Calculated properties

Task: estimate the DFT-LDA result for Ti2IrNiCu2Al2 (P-4m2).
Answer: density of states within about 0.2 eV of the Fermi energy 0.648 states/eV per atom

Task: estimate the DFT-LDA result for TiAlC2 (P4/mmm, tetragonal) (keeping the HfAlC2 lattice).
Answer: density of states within about 0.2 eV of the Fermi energy 0.552 states/eV per atom and mean Fermi velocity ⟨vF⟩ 4.237 10⁵ m/s

Task: estimate the HISS result for Ba3Mn2O5 (Immm, orthorhombic) (keeping the Ba3Cu2O5 lattice).
Answer: density of states within about 0.2 eV of the Fermi energy 0.098 states/eV per atom, spin polarization around the Fermi energy -7.81 % and maximum local spin moment 3.535 μB

Q: What does GGA-PBEsol give for SrCuPb (I41md)?
A: The density of states within about 0.2 eV of the Fermi energy is 0.509 states/eV per atom.

Task: estimate the MGGAC result for CrRh4 (I4/m, tetragonal) (uniaxially strained by -1% along [100]).
Answer: density of states within about 0.2 eV of the Fermi energy 0.944 states/eV per atom, spin polarization around the Fermi energy 24.90 % and maximum local spin moment 3.045 μB

Q: What does optB86b-vdW give for Ti2AlN (P6_3/mmc, hexagonal) (+1% (0001) biaxial strain, out-of-plane dimension fixed)?
A: The density of states within about 0.2 eV of the Fermi energy is 0.483 states/eV per atom, the energy difference ΔE with respect to the unstrained lattice is 2.908 meV/atom and the mean biaxial stress (tension positive) is 3.722 GPa.

Q: What does AM05 give for WTa2Pt (P4/mmm, tetragonal)?
A: The density of states within about 0.2 eV of the Fermi energy is 0.788 states/eV per atom and the mean Fermi velocity ⟨vF⟩ is 3.947 10⁵ m/s.

Task: estimate the HSE result for W2GaC (R3m, rhombohedral).
Answer: density of states within about 0.2 eV of the Fermi energy 0.443 states/eV per atom and mean Fermi velocity ⟨vF⟩ 6.034 10⁵ m/s

Task: estimate the v2-sregTM result for Li6InSn (P-6m2, hexagonal).
Answer: density of states within about 0.2 eV of the Fermi energy 0.414 states/eV per atom

Q: What does r²SCAN give for Ba2YZrO6 (C2/m, monoclinic) ((001) biaxial strain, ε = +1.2%)?
A: The density of states within about 0.2 eV of the Fermi energy is 1.007 states/eV per atom, the energy difference ΔE with respect to the unstrained lattice is 2.636 meV/atom and the mean biaxial stress (tension positive) is 2.281 GPa.

Q: What does mTASK give for MoRuNi2 (Pmm2, orthorhombic)?
A: The density of states within about 0.2 eV of the Fermi energy is 0.869 states/eV per atom and the mean Fermi velocity ⟨vF⟩ is 2.996 10⁵ m/s.

Q: What does LDA (VWN) give for AgCu2Pt (P-6m2, hexagonal)?
A: The density of states within about 0.2 eV of the Fermi energy is 0.356 states/eV per atom and the mean Fermi velocity ⟨vF⟩ is 8.640 10⁵ m/s.

Task: estimate the DFT-LDA result for BaAu2Sb2 (P2_1/m, monoclinic).
Answer: density of states within about 0.2 eV of the Fermi energy 0.337 states/eV per atom

Task: estimate the r²SCAN result for HfAgZnIn (P4mm).
Answer: density of states within about 0.2 eV of the Fermi energy 0.415 states/eV per atom and mean Fermi velocity ⟨vF⟩ 5.947 10⁵ m/s

Q: What does TPSS give for ZnZr2Ti (P4/mmm, tetragonal)?
A: The density of states within about 0.2 eV of the Fermi energy is 1.225 states/eV per atom and the mean Fermi velocity ⟨vF⟩ is 2.593 10⁵ m/s.

Task: estimate the vdW-DF2 result for WAlO4 (Cmmm, orthorhombic).
Answer: density of states within about 0.2 eV of the Fermi energy 0.229 states/eV per atom

Task: estimate the HSE result for Ta2NbB4 (Immm, orthorhombic) (keeping the Ta2VB4 lattice).
Answer: density of states within about 0.2 eV of the Fermi energy 0.218 states/eV per atom

Q: What does HSE give for HfNbCS (P-6m2, hexagonal)?
A: The density of states within about 0.2 eV of the Fermi energy is 0.283 states/eV per atom.

Q: What does LAK give for WH (P6_3/mmc, hexagonal) ((0001) biaxial strain, ε = -4.5%)?
A: The density of states within about 0.2 eV of the Fermi energy is 0.424 states/eV per atom, the mean Fermi velocity ⟨vF⟩ is 5.040 10⁵ m/s, the energy difference ΔE with respect to the unstrained lattice is 70.80 meV/atom and the mean biaxial stress (tension positive) is -28.57 GPa.

Task: estimate the DFT-LDA result for Pt3In2Cu (P-3m1, trigonal).
Answer: density of states within about 0.2 eV of the Fermi energy 0.412 states/eV per atom

Task: estimate the vdW-DF3-opt1 result for C15 LaRh2.
Answer: density of states within about 0.2 eV of the Fermi energy 0.507 states/eV per atom

Task: estimate the WC result for Ni2AgZn (P4/mmm, tetragonal).
Answer: density of states within about 0.2 eV of the Fermi energy 0.415 states/eV per atom and mean Fermi velocity ⟨vF⟩ 4.851 10⁵ m/s

Task: estimate the r²SCAN result for MoFe2ScN (P4/mmm) (remark: not the ground state).
Answer: density of states within about 0.2 eV of the Fermi energy 0.512 states/eV per atom, spin polarization around the Fermi energy -66.72 % and maximum local spin moment 2.369 μB

Q: What does GGA-PBEsol give for VAuGa (P-62m, hexagonal) (remark: not the ground state)?
A: The density of states within about 0.2 eV of the Fermi energy is 1.002 states/eV per atom, the spin polarization around the Fermi energy is 42.04 %, the GH is 43.83 GPa, the modulus of elasticity (Hill average) is 119.2 GPa, the second-order elastic constant C11 is 213.8 GPa and the second-order elastic constant C12 is 150.4 GPa.